Simulation summary

An O atom (of a hydroxyl; neighbours Zn at 2.04 Å (which has 6 O), Zn at 2.06 Å (4 O), In at 2.24 Å (6 O); H at 0.975 Å; 0.98 Å from the defect) at interstitial H (charge +1; as a hydroxyl; nearest metals Zn at 2.4 Å, Zn at 2.5 Å, Ga at 2.6 Å, In at 2.8 Å and Zn at 2.8 Å) in amorphous InGaZnO₄ quenched at 270 K/ps was studied in r2SCAN ΔSCF (remark: a learned potential made the glass; includes a lasting rearrangement of the glass; without the cell's charged background, about 0.2 eV higher per unit of positive charge), where its oxygen 1s core-level binding energy minus its mean value in the film without defects equals 1.71 eV.